We ran r2SCAN on the (100) face of Br₂ORb₄ (space group I4/mmm) (film thickness 8.1 Å) and found that its electron affinity is 1.4 eV.
When the (010) surface of Al2AsSb (space group Pmc21) (14.4 Å film) is calculated with r²SCAN+D3(BJ), the electron affinity is 4.0 eV.
When a 2D form of strontium hydride iodide (SrHI) is calculated with LDA, the electron affinity is 2.7 eV.
We ran HSE06 on a Br-for-I substitution (BrI) in a sheet of cadmium(II) iodide (CdI₂) (1 out of 24) and found that its electron affinity is 3.6 eV.
We ran vdW-DF-C09 on the (110) face of lithium calcium cobalt hydride (LiCaCoH₆) (space group F-43m) (film thickness 4.7 Å) and found that its electron affinity is 2.2 eV.
We ran r²SCAN+rVV10 on a 2D form of Hf₂S₃Se (space group P2₁/m) (number of layers: 1) and found that its electron affinity is 5.1 eV.
When a (100) film of BaAl2S4 (about 8 Å thick (on the ordered crystal's own axes), with Te for the outermost S) is calculated with r2SCAN, the electron affinity is 3.1 eV.
When the (100) face of strontium beryllium nitride (SrBe₂N₂) (space group I4/mcm) (film thickness 11.2 Å) is calculated with r²SCAN+rVV10, the electron affinity is 2.8 eV.